At the r2SCAN meta-GGA level, NbZrHf2N4 (I-4m2) shows a density of states within about 0.2 eV of the Fermi level of 0.371 states/eV per atom, a shear modulus (Hill average) of 157.3 GPa, a Young's modulus (Hill average) of 398.3 GPa, an elastic constant C11 of 612.5 GPa, an elastic constant C12 of 119.9 GPa and an elastic constant C13 of 118.5 GPa. According to DFT (PBEsol), CsCl-type ZnAu (+1.6% biaxial strain in the (001) plane) has a density of states within about 0.2 eV of the Fermi level of 0.231 states/eV per atom, a mean Fermi velocity of 14.77 10⁵ m/s, a Drude plasma energy (mean over directions) of 9.501 eV, a Drude plasma energy (in the basal plane) of 9.526 eV, a Drude plasma energy (along c) of 9.451 eV and a resistivity times mean free path, ρλ (mean over directions) of 8.100 10⁻¹⁶ Ω m². According to WC, β-tin Si (I41/amd) has a density of states within about 0.2 eV of the Fermi level of 0.354 states/eV per atom, a mean Fermi velocity of 12.69 10⁵ m/s and an energy relative to the diamond structure of 216.2 meV/atom. According to r2SCAN meta-GGA, W3Ag (Pm-3m) has a density of states within about 0.2 eV of the Fermi level of 0.504 states/eV per atom, a mean Fermi velocity of 6.781 10⁵ m/s, a Drude plasma energy (mean over directions) of 6.412 eV and a resistivity times mean free path, ρλ (mean over directions) of 8.713 10⁻¹⁶ Ω m². At the AM05+SOC level, NaPd (Fd-3m) (remark: doubtful) shows a density of states within about 0.2 eV of the Fermi level of 0.379 states/eV per atom. At the DFT-LDA level, GeS (P-6m2) shows a density of states within about 0.2 eV of the Fermi level of 0.306 states/eV per atom and a mean Fermi velocity of 7.340 10⁵ m/s. According to PBE+rVV10L, Nb2C (P-3m1) (at 6 GPa) has a density of states within about 0.2 eV of the Fermi level of 0.458 states/eV per atom and a mean Fermi velocity of 3.121 10⁵ m/s. At the DFT (PBEsol) level, Cu (Fm-3m) shows a density of states within about 0.2 eV of the Fermi level of 0.296 states/eV per atom, a mean Fermi velocity of 10.97 10⁵ m/s, a shear modulus (Hill average) of 59.17 GPa, a Young's modulus (Hill average) of 158.7 GPa, an elastic constant C11 of 206.3 GPa and an elastic constant C12 of 145.9 GPa. As measured, it has a shear modulus of 46 GPa (298 K, annealed), a Young's modulus of 117 GPa (hard temper), a C11 of 168.4 GPa (fcc) and a C12 of 122 GPa (cubic, 298 K). At the DFT (PBE) level, hexagonal NiSe (P63/mmc) shows a density of states within about 0.2 eV of the Fermi level of 0.657 states/eV per atom and a mean Fermi velocity of 4.246 10⁵ m/s. According to DFT (PBEsol), In2PN (R3m) has a density of states within about 0.2 eV of the Fermi level of 0.127 states/eV per atom, a shear modulus (Hill average) of 31.27 GPa, a Young's modulus (Hill average) of 83.72 GPa, an elastic constant C11 of 130.6 GPa, an elastic constant C12 of 62.51 GPa and an elastic constant C13 of 55.88 GPa. At the DFT (PBE) level, W2BSi (P-6m2) (on the lattice of W2CSi) shows a density of states within about 0.2 eV of the Fermi level of 0.699 states/eV per atom and a mean Fermi velocity of 3.489 10⁵ m/s. According to DFT (PBE), PtCd (P-6m2) has a density of states within about 0.2 eV of the Fermi level of 0.543 states/eV per atom and a mean Fermi velocity of 6.795 10⁵ m/s. At the WC level, Mg2LaGe2 (P-3m1) shows a density of states within about 0.2 eV of the Fermi level of 0.546 states/eV per atom. According to DFT (PBE), AuNa2 (I4/mcm) has a density of states within about 0.2 eV of the Fermi level of 0.300 states/eV per atom. According to r2SCAN meta-GGA, rocksalt SnAs has a density of states within about 0.2 eV of the Fermi level of 0.308 states/eV per atom, a mean Fermi velocity of 15.06 10⁵ m/s, a Drude plasma energy (mean over directions) of 8.792 eV and a resistivity times mean free path, ρλ (mean over directions) of 9.646 10⁻¹⁶ Ω m². At the DFT (PBEsol) level, Nb2ZrHfN4 (I-4m2) shows a density of states within about 0.2 eV of the Fermi level of 0.416 states/eV per atom, a shear modulus (Hill average) of 144.3 GPa, a Young's modulus (Hill average) of 373.6 GPa, an elastic constant C11 of 657.9 GPa, an elastic constant C12 of 124.3 GPa and an elastic constant C13 of 121.1 GPa. At the WC level, InCuAu2 (P3m1) (remark: doubtful) shows a density of states within about 0.2 eV of the Fermi level of 0.251 states/eV per atom. At the DFT (PBEsol) level, GaAuPdSn (P3m1) shows a density of states within about 0.2 eV of the Fermi level of 0.422 states/eV per atom, a mean Fermi velocity of 8.890 10⁵ m/s, a shear modulus (Hill average) of 15.47 GPa, a Young's modulus (Hill average) of 44.35 GPa, an elastic constant C11 of 113.5 GPa and an elastic constant C12 of 106.5 GPa. According to rev-vdW-DF2, AlB2-type NbB2 (P6/mmm) (at 4 GPa) has a density of states within about 0.2 eV of the Fermi level of 0.339 states/eV per atom and a mean Fermi velocity of 8.280 10⁵ m/s. At the PBE+D3(BJ) level, Ca2N (R-3m) (-1.5% biaxial strain in the (0001) plane) shows a density of states within about 0.2 eV of the Fermi level of 0.286 states/eV per atom and a mean Fermi velocity of 4.744 10⁵ m/s. At the r2SCAN meta-GGA level, bcc Sn (Im-3m) shows a density of states within about 0.2 eV of the Fermi level of 0.554 states/eV per atom, a mean Fermi velocity of 15.46 10⁵ m/s, a Drude plasma energy (mean over directions) of 11.71 eV, a resistivity times mean free path, ρλ (mean over directions) of 5.789 10⁻¹⁶ Ω m² and an energy relative to the β-tin structure of 124.3 meV/atom. According to LDA (VWN), Ni2CuSi (Fm-3m) has a density of states within about 0.2 eV of the Fermi level of 0.514 states/eV per atom and a mean Fermi velocity of 6.104 10⁵ m/s. According to DFT (PBE), CuNi (P4/mmm) (on the lattice of AuCu) has a density of states within about 0.2 eV of the Fermi level of 1.545 states/eV per atom, a mean Fermi velocity of 2.152 10⁵ m/s, a spin polarisation near the Fermi level of -71.71 % and a largest spin moment on one atom of 0.407 μB. At the r2SCAN meta-GGA level, rock-salt NbC (Fm-3m) (+1.5% uniaxial strain along [001]) shows a density of states within about 0.2 eV of the Fermi level of 0.358 states/eV per atom, a mean Fermi velocity of 8.346 10⁵ m/s, a Drude plasma energy (mean over directions) of 7.599 eV, a Drude plasma energy (in the basal plane) of 7.644 eV, a Drude plasma energy (along c) of 7.509 eV and a resistivity times mean free path, ρλ (mean over directions) of 7.209 10⁻¹⁶ Ω m².